Simulation summary

| crystal | system | method | remark | free-surface segregation energy (substitutional, bulk NiAl reference, solute on the NiAl fracture face, negative = binding) [eV] |
|---|---|---|---|---|
| Ti substituting for Ni at the coincidence interface of NiAl(110) with Si-terminated 3C-SiC(111) | one solute atom per 1.16 nm², matched at 10:14 surface cells, rotated by 10.9°, SiC strained by 1.4% and -0.6% | r2SCAN meta-GGA | not checked against measurements; an idealized interface, with no sites tried inside the SiC | -0.99 |
| substitutional Mn on the Ni site at the NiAl(110)/Ru(0001) coincidence interface | 0.93 nm² of interface per solute atom, supercell with 8:15 surface cells, rotation angle 30°, in-plane strains in Ru of -0.2% and -2.2% | r2SCAN meta-GGA | not checked against measurements; an idealized interface, with no sites tried inside the Ru; the conductor would break within itself first | -0.62 |